Computed values

Within LC-ωPBE, Mo substituting for Sn in stannite Cu2CdSnS4 (space group I-42m) (1 in 5) is found to have a calculated widest DOS gap near the Fermi level EF of 6.405 eV, a calculated energy gap between occupied and unoccupied states of 6.405 eV, a total spin magnetic moment of the cell of 2 μB and a largest local spin magnetic moment μ_spin of 1.699 μB. In the lab, undoped Cu2CdSnS4 (stannite, I-42m) shows a band gap of 1.29 eV (direct). SrMg5Pd2 (space group Immm) was studied in SevenNet-0 (machine-learned potential), where its atomic volume equals 23.1 Å³ per atom. Within HISS, a (010)-oriented surface of Ga2V2O7 (space group C2/m) (12.8 Å slab) (remark: doubtful) is found to have an electron affinity (EA) of 4.22 eV. Within mBEEF, a (110)-oriented surface of HfZr2Cu (space group P4/mmm) (6.7 Å slab) (remark: doubtful: it includes the strain energy of another functional's geometry) is found to have a specific surface energy of 1.69 J/m². Within r2SCAN meta-GGA, a (100)-oriented surface of Si3C2Ge (space group Pmn21) (6.2 Å slab) is found to have a specific surface energy of 1.68 J/m². Within HSE06 hybrid DFT, a (110)-oriented surface of AgTeSe4 (space group P2/c) (4.0 Å slab) is found to have a WF of 5.20 eV. A (010)-oriented surface of RbHg2InTe4 (space group I222) (4.4 Å slab) was studied in r2SCAN meta-GGA, where its electron affinity (EA) equals 3.10 eV. Within r2SCAN meta-GGA, vanadium on the Cr site in Sc2CrC2 (space group C2/m) (1 out of 6) is found to have a density of states N(E) averaged over approximately EF ± 0.4 eV of 0.562 states/eV per atom. Within r2SCAN meta-GGA, a (010)-oriented surface of LiNd2O3H (space group Immm) (3.6 Å slab) is found to have an ionization potential (IP) of 3.75 eV. Within PET-MAD-S 1.6 (machine-learned potential), a (101)-oriented surface of TaCu (space group P4/nmm) (10.4 Å slab) is found to have a specific surface energy of 2.36 J/m². Ni9AgAu2C3 (space group P-3m1) was studied in optPBE-vdW, where its atomic volume equals 11.5 Å³ per atom. A 2D slab of CdSn2O2Br2 (space group C2/m) (thickness 1 layer) was studied in HSE06 hybrid DFT, where its calculated Eg^dir equals 3.381 eV. Within HSE06 hybrid DFT, Re substituting for Mg in spinel MgV2O4 (space group Fd-3m) (1 in 4) (remark: not the ground state) is found to have a total spin magnetic moment of the cell of 17 μB and a largest local spin magnetic moment μ_spin of 2.252 μB. Within LAK, Pb5TeSe4 (space group P-1) is found to have a calculated Eg of 1.05 eV. WMo3S7Te (space group Pm) was studied in DD-RSH-CAM, where its calculated widest DOS gap near the Fermi level EF equals 1.141 eV and its calculated energy gap between occupied and unoccupied states equals 1.141 eV. A (001)-oriented surface of Fe2Pd8Au (space group C2/m) (11.8 Å slab) was studied in DFT (PBEsol), where its specific surface energy equals 2.10 J/m².